{"formula": "β-Si3N4(10-10) surface terminated with 4.5 NH2 and 4.5 NH per nm²", "case": "band of the antisymmetric N-H stretch of hydrogen-bonded NH2 bonded to Si (4 modes per cell) at the reacting site before the step N-H* + Hf(NMe2)4 → N-Hf(NMe2)3* + HNMe2, 1.3 nm² cell", "xc": "rev-vdW-DF2", "mean length of the stretching bonds [Å]": 1.025}